Simulation summary

Task: estimate the rVV10 result for a sheet of Zr2S3Se (C2/m) (number of layers: 1).
Answer: electron affinity 5.32 eV

Q: What does LDA give for Al4InN5 (I-4) (remark: doubtful)?
A: The hole effective mass mh* harmonically averaged over directions is 0.625 mₑ.

Task: estimate the PBEsol result for a neutral platinum vacancy in PtCo3 (I4/mmm) (supercell size: 32 atoms) (remark: doubtful: it relaxed to a cell whose proportions differ from the given one's by over 8%).
Answer: density of electronic states g(E) within roughly 0.4 eV on either side of the Fermi level 1.157 states/eV per atom, spin polarization near the Fermi level -62.11 %, cell spin magnetic moment 44.22 μ_B and largest single-site spin moment (m_max) 1.821 μ_B

Task: estimate the r²SCAN result for the (001) surface plane of NiCo2 (I4_1/amd) (5.2-Å-thick slab).
Answer: density of electronic states g(E) within roughly 0.2 eV on either side of the Fermi level 0.679 states/eV per atom, spin polarization near the Fermi level -65.89 % and largest single-site spin moment (m_max) 2.053 μ_B

Task: estimate the LDA result for the (11-20) surface of Li2BaSrBi2 (P-3m1) (7.4 Å film).
Answer: electron affinity 2.87 eV

Q: What does PBEsol give for Ga7PAs2Sb4 (Cm)?
A: The theoretical occupied-unoccupied gap is 0.000 eV.

Task: estimate the r²SCAN result for the (100) surface plane of Ag3W5 (Immm) (5.0-Å-thick slab) (remark: doubtful: the cell's symmetry or starting geometry may have kept it from a lower structure).
Answer: work function φ 4.06 eV

Q: What does HSE06 give for CoHf3Ge2 (Pnma) (remark: doubtful: it includes the strain energy of another functional's geometry)?
A: The enthalpy of formation is -0.59 eV per atom.